Simulation summary

| Crystal | Case | Method | Remark | Result |
|---|---|---|---|---|
| unpassivated clean InP(110) surface | neutral Zn atom on In's site, 1.47 nm² surface cell | r²SCAN+rVV10 | this method missed its lab check; may include the trapping of the dopant's carrier | ΔE$_{seg}$ from layer 6 to the surface layer, negative when the atom prefers the surface layer -0.23 eV; E$_{seg}$ (layer 6 → layer 2), negative if favorable -0.01 eV; E(layer 3) − E(layer 6) -0.03 eV; segregation energy to the 4th atomic layer from the 6th (negative = energetically favored) -0.02 eV |
| unpassivated clean InN(10$\bar{1}$0) surface | neutral Si atom on In's site, 1.61 nm² surface cell | r²SCAN+rVV10 | this method missed its lab check | ΔE$_{seg}$ from layer 6 to the surface layer, negative when the atom prefers the surface layer -0.11 eV; E$_{seg}$ (layer 6 → layer 2), negative if favorable -0.94 eV; E(layer 3) − E(layer 6) 0.01 eV; segregation energy to the 4th atomic layer from the 6th (negative = energetically favored) -0.17 eV |
| clean GaN(10-10) | neutral Al atom on Ga's site, 1.32 nm² cell | ωB97M-V//r²SCAN+rVV10 | r2SCAN+rVV10 missed its lab check | ΔE$_{seg}$ from layer 6 to the surface layer, negative when the atom prefers the surface layer 0.32 eV; E$_{seg}$ (layer 6 → layer 2), negative if favorable -0.10 eV; E(layer 3) − E(layer 6) 0.04 eV; segregation energy to the 4th atomic layer from the 6th (negative = energetically favored) 0.00 eV |
| clean AlN(10-10) | neutral Mg atom on Al's site, 1.23 nm² cell | RPBE//r²SCAN+rVV10 | r2SCAN+rVV10 missed its lab check; a carrier lies partly on the slab's underside; may include the trapping of the dopant's carrier | ΔE$_{seg}$ from layer 6 to the surface layer, negative when the atom prefers the surface layer -1.47 eV; E$_{seg}$ (layer 6 → layer 2), negative if favorable 0.09 eV; E(layer 3) − E(layer 6) -0.31 eV; segregation energy to the 4th atomic layer from the 6th (negative = energetically favored) -0.13 eV |
| clean InP(001)-2×4 with mixed dimers | neutral Al atom on In's site, 2.77 nm² cell | RPBE//r²SCAN+rVV10 | r2SCAN+rVV10 missed its lab check | ΔE$_{seg}$ from layer 6 to the surface layer, negative when the atom prefers the surface layer 0.99 eV; segregation energy from the sixth atomic layer to the second atomic layer (a fourfold site next to one cation) (negative if favourable) 0.29 eV; segregation energy from the sixth atomic layer to the second atomic layer (a fourfold site next to two cations) (negative if favourable) 0.64 eV; segregation energy from the sixth atomic layer to the second atomic layer (a threefold site next to one cation) (negative if favourable) 0.66 eV; segregation energy to the 4th atomic layer from the 6th (negative = energetically favored) -0.05 eV |
| clean InP(001)-2×4 with mixed dimers | neutral Ga atom on In's site, 2.77 nm² cell | HSE06-D3(BJ)//r²SCAN+rVV10 | r2SCAN+rVV10 missed its lab check | ΔE$_{seg}$ from layer 6 to the surface layer, negative when the atom prefers the surface layer 0.33 eV; segregation energy from the sixth atomic layer to the second atomic layer (a fourfold site next to one cation) (negative if favourable) 0.17 eV; segregation energy from the sixth atomic layer to the second atomic layer (a fourfold site next to two cations) (negative if favourable) 0.25 eV; segregation energy from the sixth atomic layer to the second atomic layer (a threefold site next to one cation) (negative if favourable) 0.21 eV; segregation energy to the 4th atomic layer from the 6th (negative = energetically favored) -0.07 eV |